[TASK] V_O + H near the interface of a-La2O3 on a-SiO2, 1.8 Å deep in a-La2O3, measured from interface 1 (remark: one site in one model; the passivant doesn't stay bonded at the defect; includes a wider rearrangement of the stack; an unsure charge correction; the same calculation in HSE06 missed its lab check): ε(+3/+1) − E_VBM, a-La2O3 = 2.39 eV